{"compound": "hexagonal SiSn", "space_group": "P63mc", "system": "[1-100] axis strained uniaxially by +2%", "method": "DFT-PBEsol", "avg. transverse strain ε_T [%]": -0.433}
{"compound": "hexagonal Co2PBi", "space_group": "P-6m2", "method": "DFT-PBEsol", "remark": "doubtful", "c-axis length [Å]": 6.491, "mean bond length between the Bi site and its 6 nearest neighbours [Å]": 2.781}